- elemental silicon (Si) [Fd-3m], (001)[110] shear loading, all other σij = 0: r²SCAN volume change (at 21% shear strain) -0.7 %, volume change (at 24.5% shear strain) -1.1 %, volume change (at 28% shear strain) -1.7 %, volume change (at 29.8% shear strain) -2.2 %, volume change (at 31.5% shear strain) -2.9 %
- a-SiCN:H with 39 at.% H (modeled as Si36N22C28H54), reaction Si-N + CH3OH → Si-OCH3 + H-N of one molecule with one Si-N bond, one representative scissile bond of 1.77 Å making angles of 113° and 119° at N, first shells: 1 N and 3 C around the attacked Si, 3 Si around the leaving N: transition-state theory on r²SCAN+rVV10 (remark: not checked against measurements; the glass is a bond-switching model; may be several orders of magnitude too high; no tunnelling or back reaction) log10 of the rate constant in s⁻¹ (once the molecule is beside the bond, 25 °C) -19.9, log10 of the rate per bond in s⁻¹ (in equilibrium with the gas at 1 bar, 25 °C) -22.4
- gaseous Sb(vinyl), name: vinylantimony: ωB97M-V without VV10//ωB97X-D3(BJ) (remark: not checked against measurements) mean static electronic polarizability 10.6 Å³
- amorphous InZnO_x (In/Zn = 1/1), O atom (bonded to 2 In and 1 Zn at 1.92 to 2.14 Å), pristine, quenched model 1: r²SCAN with semicore states (remark: such values missed their lab check; a learned potential made the glass) quadrupole coupling C_Q of ¹⁷O 4.48 MHz
- interstitial N at the coincidence interface of Al3Sc(111) with N-terminated WC-type TaN(0001), 1 solute per 0.87 nm², 1:4 surface unit cell match, twist angle 0°, TaN strain -1.6% and -1.6%: PBEsol (remark: the same calculation in r2SCAN missed its lab check; an idealized interface, with no sites tried inside the TaN; the conductor would break within itself first; the fracture surfaces are metastable) Rice-Wang change in the work of separation per solute atom (negative if embrittling) (solute on the Al3Sc fracture surface) -0.43 eV
- Zr-site Hf in free-standing 1T-ZrSe2 single layer: HSE06 (remark: the defect holds the carrier little better than the perfect sheet does; such values missed their lab check) transition level above valence band (+2/0) -0.47 eV, transition level below conduction band (+2/0) 1.68 eV, transition level relative to the vacuum level (+2/0) -6.65 eV
- a-Si3N4 with an areal density of 4.3 per nm² for NH2 and 4.3 per nm² for NH, reaction N-H* + Ru(cymene)(chd) → N-Ru(cymene)(chd·H)* (Ru(cymene)(chd) = (1,3-cyclohexadiene)(p-cymene)ruthenium), lateral cell area: 1.16 nm²: optB88-vdW//r²SCAN+rVV10 (remark: not checked against measurements; its edge-sharing tetrahedra may be unusually reactive; one patch of a glass that a learned potential made; the slab has a lower form) reaction energy (from the separated reactants to the adsorbed products) -0.52 eV
- bare Ru(0001), C atom (bonded to 2 H and C, and to 3 Ru of the surface) of intact adsorbed (2,4-dimethylpentadienyl)(ethylcyclopentadienyl)ruthenium, coverage 0.99 per nm²: r²SCAN+rVV10 (remark: partly dissociated, with a bond stretched by over 18%) shortest bond length C-H 1.16 Å, longest bond length C-H 1.19 Å, bond length C-C 1.49 Å, shortest bond length C-Ru (to the surface) 2.19 Å, longest bond length C-Ru (to the surface) 2.33 Å, height above the adsorbate-free surface's top heavy atom 1.7 Å